First-principles data

| formula | case | functional | effective coordination number of V | mean bond length of V [Å] | effective coordination number of Zr | mean bond length of Zr [Å] | effective coordination number of O | mean bond length of O [Å] |
|---|---|---|---|---|---|---|---|---|
| ZrO2 with vanadium on 12.5% of its cation sites and charge-compensating vacancies on 3.12% of its cation sites, in the polar orthorhombic Pca2_1 phase | stress-free, one quasi-random Zr27V4O64 cell | r²SCAN+rVV10 | 4.1 | 1.785 | 6.3 | 2.127 | 2.9 | 2.056 |